Calculations on the etch step XeF2(g) → F (held as an anion, near the surface but with no covalent bond to it) + F (on 3 Mo) + Xe (near the surface, with no covalent bond to it) (XeF2 breaking its Xe-F bond) on monolayer MoS2, with one top S in 16 missing (1.40 nm² cell) with HSE06-D3(BJ)//r2SCAN+rVV10 (remark: its k-points omit Γ, so the gap may be too wide) yield a calculated thin-slab energy gap before the reaction step, taking surface states into account of 1.68 eV, an energy of the highest occupied state of the initial slab, referenced to vacuum of -6.29 eV and a lowest unoccupied level of the slab relative to the vacuum level before reaction of -4.61 eV. With HSE06-D3(BJ)//r2SCAN+rVV10, we obtain for the etch step COF2(g) → COF (on 1 Ga and 1 O) + F (on 2 Ga), with the surface's Ga-O parted (COF2 breaking its C-F bond) on clean (010) face of beta-Ga₂O₃ (simulation box with 1.37 nm² in-plane area) (remark: the surface is metastable, as it has a lower form) a calculated thin-slab energy gap before the reaction step, taking surface states into account of 3.06 eV, an energy of the highest occupied state of the initial slab, referenced to vacuum of -7.21 eV, a lowest unoccupied level of the slab relative to the vacuum level before reaction of -4.16 eV and a calculated bandgap of the thin slab with surface states in the adsorbed-product configuration of 3.04 eV. With HSE06-D3(BJ)//r2SCAN+rVV10, we obtain for the reaction O-H* + SnBr4 → O-SnBr3* + HBr (first ligand exchange) on amorphous InGaZnO4 with 6.9 OH per nm² (1.16 nm² cell) (remark: one patch of a glass that a learned potential made; other bonds change too) a calculated HOMO–LUMO gap of the thin slab after reaction (including surface states, any gaseous by-product removed) of 2.84 eV, a highest occupied orbital energy E_HOMO of the reacted slab (vacuum level at zero, any gaseous product desorbed) of -7.64 eV and a slab LUMO energy relative to vacuum after the reaction step (any gaseous product removed) of -4.80 eV. Calculations on the etch step (*O)3Si(OH) + H2O(g) + H2O(g) → (*O)2Si(OH)2 + *OH + H2O(g) (H2O breaking the Si-O back bond, with a second H2O as the proton's relay) on α-cristobalite SiO₂(101) with 4.9 NH₂ per nm² (simulation box with 1.63 nm² in-plane area) with HSE06-D3(BJ)//r2SCAN+rVV10 (remark: the surface is metastable, as it has a lower form) yield a calculated thin-slab energy gap before the reaction step, taking surface states into account of 6.18 eV, an energy of the highest occupied state of the initial slab, referenced to vacuum of -6.90 eV, a lowest unoccupied level of the slab relative to the vacuum level before reaction of -0.72 eV, a calculated band gap of the thin slab at the transition state, including surface states of 5.96 eV, a calculated HOMO–LUMO gap of the thin slab after the step (including surface states, any gaseous product removed) of 6.02 eV and a top of the slab's occupied states relative to vacuum at the end of the step, with any evolved gas removed of -6.68 eV. Calculations on the reaction O-InMe2* + H2O → O-InMe(OH)* + CH4 (co-reactant's ligand exchange; following O-H* + InMe3 → O-InMe2* + CH4; the grafted In is bonded to one O and one OH of the surface) on hydroxylated α-Al2O3(0001), with 15.3 bridging OH per nm² (1.37 nm² cell) with HSE06-D3(BJ)//r2SCAN+rVV10 yield a calculated E_LUMO − E_HOMO of the thin slab before the step (surface states counted) of 5.20 eV, an energy of the slab's highest occupied state with respect to vacuum prior to reaction of -6.16 eV, a slab LUMO energy relative to vacuum before the reaction step of -0.96 eV, a calculated thin-slab band gap including surface states at the transition state of 5.00 eV, a calculated HOMO–LUMO gap of the thin slab after reaction (including surface states, any gaseous by-product removed) of 5.14 eV and a highest occupied orbital energy E_HOMO of the reacted slab (vacuum level at zero, any gaseous product desorbed) of -6.16 eV. Calculations on the reaction Si-H* + Ti(NMe2)4 → Si-NMe2* + TiH(NMe2)3 (ligand's swap with surface hydrogen) on (2×1) dimer reconstruction of silicon (100) bearing one chemisorbed hydrogen atom on each dimer atom (simulation box cross-sectional area: 1.18 nm2) with HSE06-D3(BJ)//r2SCAN+rVV10 (remark: its k-points omit Γ, so the gap may be too wide) yield a calculated E_LUMO − E_HOMO of the thin slab before the step (surface states counted) of 2.12 eV, an energy of the slab's highest occupied state with respect to vacuum prior to reaction of -5.50 eV, a slab LUMO energy relative to vacuum before the reaction step of -3.38 eV, a calculated HOMO–LUMO gap of the thin slab after reaction (including surface states, any gaseous by-product removed) of 2.05 eV, a highest occupied orbital energy E_HOMO of the reacted slab (vacuum level at zero, any gaseous product desorbed) of -5.18 eV and a slab LUMO energy relative to vacuum after the reaction step (any gaseous product removed) of -3.13 eV. Calculations on the reaction O-H* + Zr(OMe)4 → O-Zr(OMe)3* + MeOH (first ligand exchange) on hydroxylated m-ZrO₂(1̄11) with 4.5 bridging OH per nm² (simulation box cross-sectional area: 1.33 nm2) with HSE06-D3(BJ)//r2SCAN+rVV10 yield a calculated E_LUMO − E_HOMO of the thin slab before the step (surface states counted) of 5.54 eV, an energy of the slab's highest occupied state with respect to vacuum prior to reaction of -7.23 eV, a slab LUMO energy relative to vacuum before the reaction step of -1.68 eV, a calculated thin-slab band gap including surface states at the transition state of 5.53 eV, a calculated HOMO–LUMO gap of the thin slab after reaction (including surface states, any gaseous by-product removed) of 5.54 eV and a highest occupied orbital energy E_HOMO of the reacted slab (vacuum level at zero, any gaseous product desorbed) of -6.83 eV. Calculations on the etch step (*N)2SiF2 + HF(g) + NH3(g) → (*N)SiF3 + *NH + NH3(g) (HF breaking the Si-N back bond, with NH3 as the proton's relay; once the site has reacted with 1 HF; the site also has a dative bond to *NH) on amorphous Si₃N₄ with NH₂ and NH surface densities of 4.3 and 4.3 nm⁻² (at the Si that starts bonded to F at 1.64, F at 1.68, N at 1.86, N at 1.96 and N at 1.96 Å, whose 1.86 Å bond breaks, 1.16 nm² cell) with HSE06-D3(BJ)//r2SCAN+rVV10 (remark: one patch of a glass that a learned potential made; one site of one small amorphous model; the surface is metastable, as it has a lower form) yield a calculated thin-slab energy gap before the reaction step, taking surface states into account of 4.63 eV, an energy of the highest occupied state of the initial slab, referenced to vacuum of -5.87 eV and a lowest unoccupied level of the slab relative to the vacuum level before reaction of -1.24 eV. Calculations on the reaction H* + H* → H2(g) (recombinative desorption) at two neighbouring top atoms (Ga-H and Ga-H) on Al₀.₅Ga₀.₅N(0001) under H coverage (0.75 ML H (per top-layer atom), cell area 1.02 nm²) with HSE06-D3(BJ)//r2SCAN+rVV10 (remark: its k-points omit Γ, so the gap may be too wide; one random arrangement of the alloy) yield a calculated E_LUMO − E_HOMO of the thin slab before the step (surface states counted) of 4.51 eV, an energy of the slab's highest occupied state with respect to vacuum prior to reaction of -8.21 eV, a slab LUMO energy relative to vacuum before the reaction step of -3.70 eV, a calculated thin-slab band gap including surface states at the transition state of 1.88 eV, a calculated HOMO–LUMO gap of the thin slab after reaction (including surface states, any gaseous by-product removed) of 1.98 eV and a highest occupied orbital energy E_HOMO of the reacted slab (vacuum level at zero, any gaseous product desorbed) of -5.88 eV. With HSE06-D3(BJ)//r2SCAN+rVV10, we obtain for the etch step CF4(g) → CF2 (on 1 N) + 2 F (each on 1 Al), with the surface's Al-N formed, and Al-N parted (CF4 breaking its C-F bond) on clean (101̄0) facet of AlN (simulation box with 0.93 nm² in-plane area) (remark: crowded by its periodic images) a calculated thin-slab energy gap before the reaction step, taking surface states into account of 3.89 eV, an energy of the highest occupied state of the initial slab, referenced to vacuum of -6.34 eV, a lowest unoccupied level of the slab relative to the vacuum level before reaction of -2.45 eV, a calculated band gap of the thin slab at the transition state, including surface states of 0.64 eV and a calculated bandgap of the thin slab with surface states in the adsorbed-product configuration of 3.99 eV. With HSE06-D3(BJ)//r2SCAN+rVV10, we obtain for the etch step (*Ge)(*GeH)GeF2 + H2O(g) → (*GeH)GeF2(OH) + *GeH (H2O breaking the Ge-Ge back bond; once the site has reacted with 1 HF) on Ge(110), with one H on each top Ge atom (1.36 nm² cell) (remark: its k-points omit Γ, so the gap may be too wide; the saddle covers only part of the step) a calculated band gap of the thin slab at the transition state, including surface states of 1.79 eV. Calculations on the reaction O-H* + SiH2Me2 → O-SiHMe2* + H2 (first ligand exchange) on hydroxylated monoclinic HfO2(-111), with 2.3 terminal OH and 2.3 bridging OH per nm² (1.31 nm² cell) with HSE06-D3(BJ)//r2SCAN+rVV10 yield a calculated E_LUMO − E_HOMO of the thin slab before the step (surface states counted) of 5.93 eV, an energy of the slab's highest occupied state with respect to vacuum prior to reaction of -7.75 eV and a slab LUMO energy relative to vacuum before the reaction step of -1.82 eV. With HSE06-D3(BJ)//r2SCAN+rVV10, we obtain for the reaction AsH2* → AsH* + H* (decomposition of an adsorbed fragment; the group's H moves to a surface P atom that is three or more bonds from its site, and its As atom bonds to a surface P atom that is three or more bonds from its site) at two bonded surface atoms (Ga-AsH2 and P-H) on otherwise uncovered GaP(110) (simulation box cross-sectional area: 1.25 nm2) (remark: its k-points omit Γ, so the gap may be too wide) a calculated E_LUMO − E_HOMO of the thin slab before the step (surface states counted) of 2.37 eV, an energy of the slab's highest occupied state with respect to vacuum prior to reaction of -6.03 eV, a slab LUMO energy relative to vacuum before the reaction step of -3.66 eV and a calculated post-reaction bandgap of the thin slab with surface states included and the products still adsorbed of 0.66 eV. With HSE06-D3(BJ)//r2SCAN+rVV10, we obtain for the etch step *InCl + HCl(g) → *InCl-Cl + H (on 1 As) (HCl splitting its H-Cl bond; once the site has reacted with 1 HCl) on clean (110) facet of In₀.₅Ga₀.₅As (simulation box with 1.46 nm² in-plane area) (remark: its k-points omit Γ, so the gap may be too wide; the alloy is an ordered stand-in) a calculated thin-slab energy gap before the reaction step, taking surface states into account of 2.02 eV, an energy of the highest occupied state of the initial slab, referenced to vacuum of -5.84 eV and a lowest unoccupied level of the slab relative to the vacuum level before reaction of -3.83 eV. Calculations on the etch step CCl4(g) → CCl3 (on 2 Ga) + Cl (on 1 Ga), where the CCl3 is held only through its Cl, with no bond from its C to the surface (CCl4 breaking its C-Cl bond) on clean (101̄0) facet of GaN (simulation box with 0.99 nm² in-plane area) with HSE06-D3(BJ)//r2SCAN+rVV10 (remark: a structure isn't fully relaxed) yield a calculated band gap of the thin slab at the transition state, including surface states of 0.70 eV. Calculations on the etch step F2(g) → F (on a further Ge and a further Si) + F (on the site's own Si), with the surface's Ge-Si parted (the first reaction of F2 near the Si-Ge dimer bond of (*GeH)(*Si)2SiH) on Si₀.₅Ge₀.₅(100)(2×1) with two H per dimer (one on each atom) (at a site with one Si that starts bonded to H at 1.49, Si at 2.35, Si at 2.36 and Ge at 2.46 Å, 1.22 nm² cell) with r2SCAN+rVV10 (remark: its k-points omit Γ, so the gap may be too wide; one random arrangement of the alloy) yield a calculated thin-slab energy gap before the reaction step, taking surface states into account of 1.68 eV and a calculated bandgap of the thin slab with surface states in the adsorbed-product configuration of 1.07 eV. Calculations on the etch step CH3F(g) → CH3 (on 1 As) + F (on 1 Ga) (CH3F breaking its C-F bond) on clean (110) facet of GaAs (simulation box with 1.35 nm² in-plane area) with HSE06-D3(BJ)//r2SCAN+rVV10 (remark: its k-points omit Γ, so the gap may be too wide) yield a calculated thin-slab energy gap before the reaction step, taking surface states into account of 2.03 eV, an energy of the highest occupied state of the initial slab, referenced to vacuum of -5.70 eV, a lowest unoccupied level of the slab relative to the vacuum level before reaction of -3.67 eV, a calculated band gap of the thin slab at the transition state, including surface states of 2.04 eV and a calculated bandgap of the thin slab with surface states in the adsorbed-product configuration of 2.02 eV. With r2SCAN+rVV10, we obtain for the reaction F* + H* → HF(g) (recombinative desorption) at two bonded surface atoms (Si-F and C-H) on (112̄0)-oriented 4H-SiC with an otherwise H-saturated surface (simulation box cross-sectional area: 1.07 nm2) (remark: its k-points omit Γ, so the gap may be too wide) a calculated E_LUMO − E_HOMO of the thin slab before the step (surface states counted) of 3.96 eV, a calculated thin-slab band gap including surface states at the transition state of 2.37 eV and a calculated HOMO–LUMO gap of the thin slab after reaction (including surface states, any gaseous by-product removed) of 2.02 eV. With HSE06-D3(BJ)//r2SCAN+rVV10, we obtain for the etch step *Sn + *OH + HCl(g) → *Sn-Cl + H2O(g) (HCl turning OH into H2O; once the site has reacted with 1 HCl) on bare rutile SnO2(110) (1.29 nm² cell) (remark: sensitive to the slab's thickness) a calculated thin-slab energy gap before the reaction step, taking surface states into account of 2.41 eV, an energy of the highest occupied state of the initial slab, referenced to vacuum of -8.64 eV, a lowest unoccupied level of the slab relative to the vacuum level before reaction of -6.23 eV, a calculated HOMO–LUMO gap of the thin slab after the step (including surface states, any gaseous product removed) of 2.32 eV, a top of the slab's occupied states relative to vacuum at the end of the step, with any evolved gas removed of -9.00 eV and a lowest unoccupied energy level of the slab relative to vacuum after the reaction step and removal of any gaseous product of -6.68 eV. With r2SCAN+rVV10, we obtain for the etch step (*N)(*O)2Si(NH2) + HCl(g) → (*N)(*O)2SiCl + NH3(g) (HCl replacing NH2) on amorphous Si2N2O with 1.7 NH2, 3.4 OH and 3.4 NH per nm² (at the Si that starts bonded to O at 1.63, O at 1.64, N at 1.71 and N at 1.72 Å, whose 1.71 Å bond breaks, 1.18 nm² cell) (remark: one patch of a glass that a learned potential made; one site of one small amorphous model; the surface is metastable, as it has a lower form) a calculated thin-slab energy gap before the reaction step, taking surface states into account of 4.44 eV. Calculations on a neutral O atom on C's site in SiC (4H polytype, (112̄0) face, H-covered) (simulation box cross-sectional area: 1.07 nm2) with r2SCAN+rVV10 (remark: its k-points omit Γ, so the gap may be too wide) yield a calculated gap of the thin slab with its surface states (with O in the top atomic layer, without that site's H) of 0.25 eV. With HSE06-D3(BJ)//r2SCAN+rVV10, we obtain for the reaction Si2H6(g) → SiH3* + SiH3* (dissociative adsorption; SiH3 goes to the In atom and SiH3 to the P atom) at two top atoms that face each other across a trough (bare In and bare P) on clean InP(110) slab (simulation box cross-sectional area: 1.47 nm2) (remark: its k-points omit Γ, so the gap may be too wide) a calculated E_LUMO − E_HOMO of the thin slab before the step (surface states counted) of 2.37 eV, an energy of the slab's highest occupied state with respect to vacuum prior to reaction of -5.83 eV, a slab LUMO energy relative to vacuum before the reaction step of -3.46 eV, a calculated thin-slab band gap including surface states at the transition state of 2.32 eV and a calculated post-reaction bandgap of the thin slab with surface states included and the products still adsorbed of 2.27 eV.